Computed values

* unmodified ruthenium (0001), ordered monolayer of the phosphonic acid C6H7O3P (R-PO(OH)2 → RPO3H* + ½ H2, R = phenyl), Γ = 3.17 molecules nm⁻², 1/cell: optB88-vdW on rev-vdW-DF2 geometries (remark: not checked against measurements; noisy by about 0.05 eV) work function of the uncoated surface 5.32 eV
* unmodified copper (111), ordered monolayer of the thiol C2H6S (R-SH → RS* + ½ H2, R = ethyl), Γ = 4.55 molecules nm⁻², 1/cell: optB88-vdW on rev-vdW-DF2 geometries (remark: not checked against measurements; noisy by about 0.05 eV) work function of the uncoated surface 5.10 eV